- RuScK2O6 (space group Amm2): GGA-PBEsol cell volume per atom 15.3 Å³/atom
- Ruddlesden-Popper Ba2SnO4 (space group I4/mmm), +1.5% shear strain between [001] and [100]: CHGNet 0.3.0 (machine-learned potential) elastic strain energy 0.392 meV/atom, shear stress σ_s 0.500 GPa
- SrLu2S2H4 (space group I4/mmm): HSE softest optical mode frequency at q = 0 (negative if unstable) 70.48 cm-1
- HgCdMg2Se4 (space group I-4): r2SCAN+rVV10 ΔE_f -0.95 eV atom⁻¹
- Zn2Mg2SeTe3 (space group P-4m2): PET-OMat-S (machine-learned potential) ΔE_f -0.71 eV atom⁻¹
- hafnium dioxide (space group P4_2/nmc), -1.5% equibiaxial strain in (110): HSE calculated bandgap energy 6.36 eV; vs expt.: HfO2 (phase not stated): band gap 6.0 eV (gate dielectric)
- AuNi5 (space group P4/mmm): HSE net magnetization 0.79 μ_B/atom
- Mn2Mg2SeTe3 (space group P-4m2): r²SCAN (remark: not the ground state) reciprocal of the direction-averaged inverse hole effective mass 0.660 m₀, maximum local spin moment 4.544 μB